Simulation summary

With r2SCAN+U, we obtain for Ca3Ni2Ge3O12 (space group C2/c) a mean free path at which the normalized cumulative κph reaches 0.5 at 300 K in r²SCAN+U BTE calculations of 47.1 nm and a relative weight of four-phonon processes in the scattering of heat-conducting phonons at 300 K (r2SCAN+U Boltzmann transport) of 3.5 %.